First-principles data

* ZnZr<sub>5</sub> (space group P-62m): rVV10 density of states N(E) averaged over approximately E<sub>F</sub> ± 0.2 eV 0.968 states/eV per atom
* Ir<sub>3</sub>Sc (space group Pm-3m), on the lattice of VIr3: r²SCAN+rVV10 density of states N(E) averaged over approximately E<sub>F</sub> ± 0.2 eV 0.896 states/eV per atom, avg. Fermi velocity v<sub>F</sub> 4.502 10⁵ m/s
* BePb<sub>2</sub>SSe<sub>2</sub> (space group P-3m1): r2SCAN density of states N(E) averaged over approximately E<sub>F</sub> ± 0.2 eV 0.039 states/eV per atom
* CoNbSi<sub>2</sub>Ti (space group I-4m2): LDA density of states N(E) averaged over approximately E<sub>F</sub> ± 0.2 eV 1.054 states/eV per atom, spin polarisation of the electronic states near the Fermi level 5.81 %, largest local spin magnetic moment μ<sub>spin</sub> 0.890 μ_B
* CoRuY<sub>2</sub>Zn (space group Imm2): r²SCAN+rVV10 density of states N(E) averaged over approximately E<sub>F</sub> ± 0.2 eV 0.697 states/eV per atom
* Hf2MoC3 (space group P-3m1): WC density of states N(E) averaged over approximately E<sub>F</sub> ± 0.2 eV 0.240 states/eV per atom
* Ag<sub>3</sub>Nb<sub>4</sub> (space group P6/mmm): MS-PBEl density of states N(E) averaged over approximately E<sub>F</sub> ± 0.2 eV 0.948 states/eV per atom
* CaO<sub>6</sub>RuSr<sub>2</sub> (space group I4/m): r2SCAN density of states N(E) averaged over approximately E<sub>F</sub> ± 0.2 eV 0.312 states/eV per atom, spin polarisation of the electronic states near the Fermi level 99.99 %, largest local spin magnetic moment μ<sub>spin</sub> 1.207 μ_B
* Ta2PtAl3 (space group P3m1): HSE06 density of states N(E) averaged over approximately E<sub>F</sub> ± 0.2 eV 0.557 states/eV per atom
* Al<sub>4</sub>CoRu<sub>2</sub> (space group R-3m), +2% uniaxial strain along [11-20], other dimensions held: HSE06 density of states N(E) averaged over approximately E<sub>F</sub> ± 0.2 eV 0.293 states/eV per atom, E(ε) − E(0) 5.026 meV per atom, longitudinal stress in uniaxial tension (+) or compression (−) 5.573 GPa
* Au<sub>5</sub>Ti (space group Cmmm), at 20 GPa: HSE06 density of states N(E) averaged over approximately E<sub>F</sub> ± 0.2 eV 0.332 states/eV per atom, spin polarisation of the electronic states near the Fermi level 6.80 %, largest local spin magnetic moment μ<sub>spin</sub> 0.874 μ_B
* GaMn (space group Cmcm), +1.2% shear strain between [100] and [010]: PBEsol density of states N(E) averaged over approximately E<sub>F</sub> ± 0.2 eV 0.542 states/eV per atom, avg. Fermi velocity v<sub>F</sub> 3.695 10⁵ m/s, spin polarisation of the electronic states near the Fermi level -8.32 %, largest local spin magnetic moment μ<sub>spin</sub> 2.532 μ_B, E(ε) − E(0) -0.003 meV per atom, τ<sub>shear</sub> -0.003 GPa
* C<sub>4</sub>MoTi<sub>3</sub> (space group R-3m): HSE12+SOC density of states N(E) averaged over approximately E<sub>F</sub> ± 0.2 eV 0.162 states/eV per atom
* Ba2Au4ZnGaIn2 (space group C222): LDA density of states N(E) averaged over approximately E<sub>F</sub> ± 0.2 eV 0.567 states/eV per atom
* In<sub>5</sub>N<sub>4</sub>P (space group R3m), at 20 GPa: r²SCAN-L density of states N(E) averaged over approximately E<sub>F</sub> ± 0.2 eV 0.061 states/eV per atom
* C<sub>2</sub>CaRu<sub>2</sub> (space group Fddd): PBEsol density of states N(E) averaged over approximately E<sub>F</sub> ± 0.2 eV 0.196 states/eV per atom, G<sub>H</sub> 65.89 GPa, modulus of elasticity (Hill average) 178.8 GPa, Hill-averaged Poisson ratio 0.357, isotropic aggregate V<sub>P</sub> 6.656 km s⁻¹, transverse acoustic velocity v<sub>T</sub> in polycrystalline form 3.140 km s⁻¹
* MgIr3 (space group Imm2), -0.75% biaxial strain in the (001) plane: WC density of states N(E) averaged over approximately E<sub>F</sub> ± 0.2 eV 0.468 states/eV per atom, avg. Fermi velocity v<sub>F</sub> 5.568 10⁵ m/s
* Ir4Cu3 (space group R3), at 5 GPa: optB86b-vdW density of states N(E) averaged over approximately E<sub>F</sub> ± 0.2 eV 0.967 states/eV per atom
* NiAs-type AlAs (space group P63/mmc): LDA density of states N(E) averaged over approximately E<sub>F</sub> ± 0.2 eV 0.210 states/eV per atom, avg. Fermi velocity v<sub>F</sub> 6.417 10⁵ m/s
* Hf<sub>3</sub>Se<sub>4</sub>Te<sub>2</sub> (space group C2/m), -4.5% biaxial strain in the (100) plane: r²SCAN+rVV10 density of states N(E) averaged over approximately E<sub>F</sub> ± 0.2 eV 0.149 states/eV per atom
* Ag<sub>2</sub>AsBa<sub>2</sub>Bi (space group P-6m2): PBEsol density of states N(E) averaged over approximately E<sub>F</sub> ± 0.2 eV 0.078 states/eV per atom, G<sub>H</sub> 26.68 GPa, modulus of elasticity (Hill average) 66.82 GPa, elastic stiffness constant C<sub>11</sub> 101.7 GPa, elastic stiffness constant C<sub>12</sub> 41.87 GPa, elastic stiffness constant C<sub>13</sub> 23.53 GPa
* Al<sub>3</sub>CuNiPtZr<sub>3</sub> (space group P-6): r2SCAN (remark: doubtful: the average over energy may be far from the value at the Fermi level itself, and can even change the other way) density of states N(E) averaged over approximately E<sub>F</sub> ± 0.2 eV 0.468 states/eV per atom
* Rh2Sn3Pb (space group Fmm2), at 12 GPa: r²SCAN-L density of states N(E) averaged over approximately E<sub>F</sub> ± 0.2 eV 0.378 states/eV per atom
* Hf<sub>2</sub>SeTe<sub>5</sub>Zr (space group P3m1), at 6 GPa: r²SCAN+rVV10 density of states N(E) averaged over approximately E<sub>F</sub> ± 0.2 eV 0.245 states/eV per atom